Simulation summary

r²SCAN run on LaPdPtIn₂ (P4/nmm) finished: lightness (L*) = 78, a* (CIELAB colour) = 0.00, b* = 14, chroma (C*ab) = 14
r²SCAN run on TaMo₂Cr (P4mm) finished: lightness (L*) = 81, a* (CIELAB colour) = 0.00, b* = -1, chroma (C*ab) = 1